Task: estimate the r2SCAN+rVV10 result for a cluster of 3 Pd atoms on a single layer of 1T-HfS2 (remark: this method missed its lab check; reactions weren't searched for, so a lower one may exist).
Answer: energy of the configuration with broken surface bonds relative to the lowest-energy intact one 0.00 eV

Task: estimate the r2SCAN ΔSCF result for an O atom (neighbours Zn at 1.94 Å (which has 4 O), Zn at 1.95 Å (4 O), Zn at 1.97 Å (4 O), Zn at 2.09 Å (4 O); 2.63 Å from the defect) at interstitial H (charge -1; as H on metal; nearest metals Zn at 1.8 Å, Zn at 1.8 Å, Zn at 2.6 Å, Zn at 2.8 Å and Zn at 2.8 Å) in amorphous Ga-Zn oxide (Ga:Zn = 1:5) (remark: not checked against measurements; a learned potential made the glass; usually not the lowest form at this charge; without the cell's charged background, about 0.2 eV higher per unit of positive charge).
Answer: O 1s core-level binding energy shift relative to the O average in the defect-free film -0.77 eV

Task: estimate the PBEsol ΔSCF on r2SCAN geometries result for Hf on Al's site next to Hf on Al's site in α-Al2O3 (space group R-3c) (charge -2, atom: Hf with 6 O at 2.02 to 2.27 Å, part of the defect) (remark: such values missed their lab check, which had only other elements; the frozen core may make Hf's shifts 10 to 20% too large; less sure, as charge may have moved towards the hole).
Answer: Hf 4f core-level binding energy shift relative to substitutional Hf on the Al site in charge state +1 -4.30 eV

Task: estimate the PBEsol on r2SCAN+rVV10 geometries result for a free-standing HfO2 slab (parent phase: tetragonal P42/nmc, orientation: (101), cation layers: 5) (HF adsorbed on both surfaces at 4 per 45 Å² each, indexed to lattice parameters 3.6, 3.6 and 5.2 Å) (remark: not checked against measurements; the bare film is only metastable; it may have no barrier to the lower form; only metastable).
Answer: mean HF uptake energy per molecule, relative to the adsorbate-free film (negative if downhill) -1.510 eV

Task: estimate the DFT (r2SCAN) result for an H atom (neighbours Ga at 1.63 Å (which has 4 O), Zn at 2.25 Å (4 O), In at 2.42 Å (5 O); nearest O at 2.46 and 2.52 Å) at an O vacancy holding one H (charge -1; as H on metal; the missing O was bonded to 2 In, 1 Ga and 1 Zn; nearest metals Ga at 1.9 Å, Zn at 2.1 Å, In at 2.2 Å, In at 2.4 Å and In at 3.6 Å) in amorphous In-Ga-Zn oxide (In:Ga:Zn = 3:2:1) (remark: such values missed their lab check, which had only other elements; a learned potential made the glass; it may ionize in a larger cell; metals trap two of the electrons, and in HSE06 such forms are almost never as stable as charge +1).
Answer: ²H quadrupole coupling C_Q (eQV_zz/h) 0.062 MHz and ηQ 0.11

Task: estimate the HSE06 on r2SCAN geometries result for an O atom (bonded to 2 In and 2 Ga at 1.87 to 2.23 Å) in amorphous In-Ga-Zn oxide (In:Ga:Zn = 2:3:1) (defect-free, quenched sample 6) (remark: such values missed their lab check; a learned potential made the glass).
Answer: C_Q(¹⁷O) 1.29 MHz

Task: estimate the DFT (r2SCAN) result for the recoil ejection of HF from the surface of α-cristobalite SiO2(101), 4.9 nm⁻² F, + 4.9 nm⁻² HF (non-covalently held HF, kicked as one body along the outward surface normal, F depth 1.21 Å from the topmost atom, 1.63 nm² cell, 0 K) (remark: not checked against measurements).
Answer: frozen-geometry removal energy E_rem of neutral HF 1.10 eV

Task: estimate the HSE06 on r2SCAN geometries result for a Ga atom (bonded to 4 O; 3.19 Å from the defect) at an O vacancy holding two H (charge 0; as two H on metals; the missing O was bonded to 3 Ga; nearest metals Ga at 1.9 Å, Ga at 2.0 Å, Ga at 2.1 Å, Ga at 3.7 Å and Ga at 3.9 Å) in amorphous In-Ga oxide (In:Ga = 1:5) (remark: such values missed their lab check; a learned potential made the glass).
Answer: NQCC C_Q for Ga-71 9.9 MHz

Task: estimate the G0W0 from r2SCAN + r2SCAN relaxation energies result for an In-for-Si substitution in zircon (ZrSiO4) (remark: the carriers may be the host's own; a charge may not be stable; the host's gap may be too narrow; the carriers probably lie mostly on the host's atoms; not converged with the cell's size; not checked against measurements).
Answer: triple donor level (2+/3+) above Ev 0.59 eV

Q: What does ωB97M-V/SMD//B3LYP-D4 give for the first transition state in the aqueous cleavage of the Ta-N bond of TaO(OH)2-NHTaO(OH)2 (a cluster model of the oxidised surface of a nitride of Ta) by HO2⁻ (keeping its O-O bond) (3 further explicit waters, etchant at 1 mol/L, a path on which the metal first binds the new group; at this point: Ta-O forms)?
A: The Wiberg bond index (WBI) for the Ta-N bond to the departing group is 0.51, the partial charge on the central Ta from IAO population analysis is 1.93 e, the partial charge on the leaving nitrogen from intrinsic atomic orbital analysis is -0.97 e and the bond order (Wiberg) of the nascent Ta–O bond is 0.03.

Q: What does LAK on r2SCAN geometries give for an O atom (neighbours Ga at 1.86 Å (which has 4 O), In at 2.11 Å (3 O), In at 2.22 Å (5 O); 4.03 Å from the defect) at an O vacancy holding one H (charge 0; as H on metal; the missing O was bonded to 2 In and 1 Ga; nearest metals In at 2.0 Å, In at 2.1 Å, Ga at 2.2 Å, Ga at 3.4 Å and In at 3.5 Å) in a-InGaZnO4 model prepared by cooling at 270 K/ps (remark: a learned potential made the glass; the structure isn't a minimum in HSE06; this form is never the stable one in HSE06)?
A: The s contribution to the local spin moment in the PAW sphere is 0.004 electrons and the p component of the local spin magnetization in the PAW sphere is 0.049 electrons.

Q: What does rev-vdW-DF2 give for a single Pt adatom on monolayer h-BN under 3% of biaxial tension (remark: the same calculation in r2SCAN+rVV10 missed its lab check on barriers)?
A: The activation energy for adatom hopping along the easiest direction is 0.765 eV.